DFT results

With r2SCAN, we obtain for W-segregated Ir(111)/TiN(001) coincidence interface (minimum-energy site, areal solute density 1/1.02 nm⁻², commensurate 16:11 surface cells, θ = 4.3°, ε(TiN) = 3.6%, 0.3%) (remark: an idealized interface, with no sites tried inside the TiN) a shortest W-Ir distance from the solute of 2.63 Å, a Bader charge of the W solute of 1.38 e, a Hirshfeld magnetic moment of the W solute of 0.00 μB and a Voronoi volume of the W solute of 14.4 Å³.